DFT results

orthorhombic Cs2TiO3 (Cmce) was studied in r2SCAN+U, where its highest vibration at Γ, without the longitudinal shift equals 832 cm⁻¹, its share of the strongest infrared line in the strength of all equals 30 %, its strength of the strongest infrared line equals 1125 km/mol per formula unit and its strength per volume of all the infrared lines equals 27.38 km/mol per Å³.
trigonal Ga4Ge3SiSe4 (P-3m1) was studied in hybrid DFT (HSE06), where its calculated least direct gap equals 1.33 eV and its calculated band gap with spin-orbit coupling equals 1.27 eV.
RbInTe2 (I4/mcm) was studied in r2SCAN+rVV10, where its calculated band gap equals 1.41 eV.
Within r2SCAN's bands fitted to HSE06's (without spin-orbit coupling), B20 OsSi (temperature: 600, bands: hse06, carriers: holes, doping: 19) is found to have a band gap of the bands used, in HSE06 of 1.14 eV.
Within DFT (r2SCAN), hexagonal YNiCu4 (P-6m2) is found to have a bulk modulus of 133 GPa.
the (211) tetragonal Li2CdSiTe4 surface (I-4) was studied in DFT (r2SCAN), where its surface energy equals 0.36 J/m².
Au4Be3 (I4/mmm) was studied in DFT (r2SCAN), where its magnetic moment equals 0.00 μB per atom.
Ba6SrBi3F8 (P4mm) was studied in r2SCAN+rVV10, where its formation energy equals -3.17 eV per atom.
Within DFT (r2SCAN), SrB2O4 (Pbca) is found to have an energy above competing phases of 8 meV/atom.
Within r2SCAN+U, TiV2O6 (C2/m) is found to have a bulk modulus of 178 GPa.
triclinic Sr3WO6 (P1) was studied in r2SCAN+U, where its calculated least direct gap equals 3.60 eV.
the (021) monoclinic MgNiMnF6 surface (P21/c) was studied in r2SCAN+U, where its surface energy equals 0.74 J/m².
O3-NaTiO2 was studied in DFT (r2SCAN), where its density equals 4.02 g/cm³, its energy above competing phases equals -4 meV/atom, its cohesive energy equals 5.56 eV/atom and its states at Fermi level equals 0.29 per eV per atom.
orthorhombic Ag2GeTeSe2 (Cmc21) was studied in DFT (r2SCAN), where its density equals 5.75 g/cm³, its energy above competing phases equals 26 meV/atom and its cohesive energy equals 3.01 eV/atom.
Within r2SCAN+rVV10, the (100) monoclinic CH2ClF surface (P21) is found to have a surface energy of 0.12 J/m².
Within r2SCAN+rVV10, CaCl2O2 (P-3m1) is found to have a formation energy of -1.44 eV per atom. In the lab, CaCl2O2 (phase not stated) shows a formation enthalpy of -178.6 kcal/mol (298 K).
tetragonal TbMoN3 (I41) was studied in DFT (r2SCAN) (remark: 4f levels left out), where its calculated band gap equals 1.11 eV.
Within HSE06 with spin-orbit coupling where it matters, monoclinic Tl2NiMnO6 (P21/c) (carriers: electrons) (remark: without spin-orbit coupling) is found to have an electron effective mass of 0.30 electron masses.
MnSc2S4 (Fd-3m) was studied in DFT (r2SCAN), where its share of the positive part of the expansion at 300 K that modes with a negative Grüneisen parameter cancel, by r2SCAN equals 8 % and its mean linear thermal expansion at 300 K in the full quasi-harmonic approximation by r2SCAN equals 7.8 10⁻⁶/K.
Within r2SCAN+U, rhombohedral Tl2Mo4O13 (R3) is found to have a density of 5.71 g/cm³ and an energy above competing phases of 20 meV/atom.
Within DFT (r2SCAN), rhombohedral SrCaSn2O6 (R3) is found to have a bulk modulus of 129 GPa.
Within DFT (r2SCAN), rhombohedral Zn3TeO6 (R-3) is found to have a magnetic moment of 0.00 μB per atom.
the (213) tetragonal CaAuSi3 surface (I4mm) was studied in DFT (r2SCAN), where its surface energy equals 0.84 J/m².
trigonal GeSiTe3 (P-3) was studied in r2SCAN+rVV10, where its volume equals 33.4 Å³ per atom.